Calculated properties

We ran r2SCAN on Ba2Pd6AuBi (R-3) and found that its average volume of barium atoms by Bader partitioning is 27.7 Å³, its average volume of palladium atoms by Bader partitioning is 21.2 Å³, its average volume of gold atoms by Bader partitioning is 22.9 Å³ and its average volume of bismuth atoms by Bader partitioning is 27.6 Å³.
We ran r2SCAN on Sr₂EuMoO₆ (strontium europium molybdenum oxide) (P2₁/c, no. 14) and found that its average volume of strontium atoms by Bader partitioning is 16.7 Å³, its average volume of europium atoms by Bader partitioning is 15.8 Å³, its average volume of molybdenum atoms by Bader partitioning is 8.8 Å³ and its average volume of oxygen atoms by Bader partitioning is 14.3 Å³.
When Zn₂InVO₆ (zinc indium vanadium oxide) (C2/c, no. 15) is calculated with r2SCAN, the average volume of zinc atoms by Bader partitioning is 10.5 Å³, the average volume of indium atoms by Bader partitioning is 12.2 Å³, the average volume of vanadium atoms by Bader partitioning is 7.3 Å³ and the average volume of oxygen atoms by Bader partitioning is 13.8 Å³.
We ran r2SCAN+U on Li₃W(PO₄)₂ (C2/m, no. 12) and found that its average volume of lithium atoms by Bader partitioning is 3.2 Å³, its average volume of tungsten atoms by Bader partitioning is 13.2 Å³, its average volume of phosphorus atoms by Bader partitioning is 2.8 Å³ and its average volume of oxygen atoms by Bader partitioning is 14.1 Å³.
When C₁₇H₁₀FN₃O₂ (P1̄, no. 2) is calculated with r2SCAN+rVV10, the average volume of carbon atoms by Bader partitioning is 9.7 Å³, the average volume of hydrogen atoms by Bader partitioning is 6.0 Å³, the average volume of oxygen atoms by Bader partitioning is 15.5 Å³, the average volume of nitrogen atoms by Bader partitioning is 12.7 Å³ and the average volume of fluorine atoms by Bader partitioning is 16.1 Å³.
We ran r2SCAN+rVV10 on anti-Th3P4-type Pr₄As₃ and found that its average volume of praseodymium atoms by Bader partitioning is 22.6 Å³ and its average volume of arsenic atoms by Bader partitioning is 31.9 Å³.
When C16H18O8Zn (C2) is calculated with r2SCAN+rVV10, the average volume of zinc atoms by Bader partitioning is 10.0 Å³, the average volume of hydrogen atoms by Bader partitioning is 5.1 Å³, the average volume of carbon atoms by Bader partitioning is 9.5 Å³ and the average volume of oxygen atoms by Bader partitioning is 15.2 Å³.
We ran r2SCAN on Ba2Pt3CuZn4 (P-4m2) and found that its average volume of barium atoms by Bader partitioning is 24.4 Å³, its average volume of platinum atoms by Bader partitioning is 26.8 Å³, its average volume of copper atoms by Bader partitioning is 17.2 Å³ and its average volume of zinc atoms by Bader partitioning is 15.0 Å³.
We ran r2SCAN on the Sr-Ca-Zn compound Sr₅CaZn₆ (Cmmm, no. 65) and found that its average volume of strontium atoms by Bader partitioning is 21.8 Å³, its average volume of calcium atoms by Bader partitioning is 16.5 Å³ and its average volume of zinc atoms by Bader partitioning is 35.9 Å³.
When CaTiIr2Al (I-4m2) is calculated with r2SCAN, the average volume of calcium atoms by Bader partitioning is 13.2 Å³, the average volume of titanium atoms by Bader partitioning is 10.6 Å³, the average volume of iridium atoms by Bader partitioning is 31.2 Å³ and the average volume of aluminum atoms by Bader partitioning is 6.8 Å³.
When Rb2Tl2PtO6 (C2/m) is calculated with r2SCAN, the average volume of rubidium atoms by Bader partitioning is 24.3 Å³, the average volume of thallium atoms by Bader partitioning is 17.3 Å³, the average volume of platinum atoms by Bader partitioning is 12.7 Å³ and the average volume of oxygen atoms by Bader partitioning is 14.2 Å³.
We ran r2SCAN+rVV10 on Cu(NH₃)₂Br (C2/c, no. 15) and found that its average volume of copper atoms by Bader partitioning is 16.4 Å³, its average volume of nitrogen atoms by Bader partitioning is 15.7 Å³, its average volume of hydrogen atoms by Bader partitioning is 3.5 Å³ and its average volume of bromine atoms by Bader partitioning is 39.3 Å³.
When Y₄In₅S₁₃ (yttrium indium sulfide) (Pbam, no. 55) is calculated with r2SCAN, the average volume of yttrium atoms by Bader partitioning is 15.0 Å³, the average volume of indium atoms by Bader partitioning is 16.5 Å³ and the average volume of sulfur atoms by Bader partitioning is 26.7 Å³.
When NdIrP (I41md) is calculated with r2SCAN, the average volume of neodymium atoms by Bader partitioning is 18.3 Å³, the average volume of iridium atoms by Bader partitioning is 22.8 Å³ and the average volume of phosphorus atoms by Bader partitioning is 18.6 Å³.
When CaPd(CO₃)₂ (R3̄, no. 148) is calculated with r2SCAN, the average volume of calcium atoms by Bader partitioning is 11.9 Å³, the average volume of palladium atoms by Bader partitioning is 14.7 Å³, the average volume of carbon atoms by Bader partitioning is 3.1 Å³ and the average volume of oxygen atoms by Bader partitioning is 13.6 Å³.
When Au3Sb2 (R-3m) is calculated with r2SCAN, the average volume of gold atoms by Bader partitioning is 22.8 Å³ and the average volume of antimony atoms by Bader partitioning is 21.9 Å³.
We ran r2SCAN on Ca₂Pt₄Si₃Sb (P4̄m2, no. 115) and found that its average volume of calcium atoms by Bader partitioning is 13.3 Å³, its average volume of platinum atoms by Bader partitioning is 25.0 Å³, its average volume of silicon atoms by Bader partitioning is 13.5 Å³ and its average volume of antimony atoms by Bader partitioning is 20.2 Å³.
We ran r2SCAN+rVV10 on C₁₄H₈N₆O₄Pb (P2₁2₁2, no. 18) and found that its average volume of lead atoms by Bader partitioning is 22.1 Å³, its average volume of carbon atoms by Bader partitioning is 8.3 Å³, its average volume of oxygen atoms by Bader partitioning is 16.2 Å³, its average volume of nitrogen atoms by Bader partitioning is 13.6 Å³ and its average volume of hydrogen atoms by Bader partitioning is 4.6 Å³.
We ran r2SCAN+rVV10 on Ra2HfSe2S2 (I4/mmm) and found that its average volume of radium atoms by Bader partitioning is 31.1 Å³, its average volume of hafnium atoms by Bader partitioning is 12.3 Å³, its average volume of selenium atoms by Bader partitioning is 40.3 Å³ and its average volume of sulfur atoms by Bader partitioning is 26.4 Å³.
When RaPu(PO₄)₂ (C2/c, no. 15) is calculated with r2SCAN+U, the average volume of radium atoms by Bader partitioning is 26.9 Å³, the average volume of plutonium atoms by Bader partitioning is 15.2 Å³, the average volume of phosphorus atoms by Bader partitioning is 2.7 Å³ and the average volume of oxygen atoms by Bader partitioning is 14.2 Å³.
We ran r2SCAN on the Mg-Ag-Zn compound MgAg₆Zn₅ (Immm, no. 71) and found that its average volume of magnesium atoms by Bader partitioning is 5.8 Å³, its average volume of silver atoms by Bader partitioning is 19.3 Å³ and its average volume of zinc atoms by Bader partitioning is 13.7 Å³.
When Zr3As (P42/n) is calculated with r2SCAN, the average volume of zirconium atoms by Bader partitioning is 19.5 Å³ and the average volume of arsenic atoms by Bader partitioning is 24.7 Å³.
We ran r2SCAN on the Ta-Rh compound TaRh₂ (C2/m, no. 12) and found that its average volume of tantalum atoms by Bader partitioning is 12.7 Å³ and its average volume of rhodium atoms by Bader partitioning is 16.2 Å³.
We ran r2SCAN on K₃Cr(CN)₆ (P2₁/c, no. 14) and found that its average volume of potassium atoms by Bader partitioning is 21.4 Å³, its average volume of chromium atoms by Bader partitioning is 8.3 Å³, its average volume of carbon atoms by Bader partitioning is 13.1 Å³ and its average volume of nitrogen atoms by Bader partitioning is 24.0 Å³.